First-principles data

Compound  Space group  Method  High-frequency relative permittivity  Lowest optical phonon frequency ω_opt(Γ) [cm-1]  Highest zone-centre phonon wavenumber with the longitudinal-optical (LO) correction [cm-1]  Largest principal static dielectric constant
monoclinic ZnCu2GeTeS3  Cm  DFT (r2SCAN)  9.70  72  364  12.8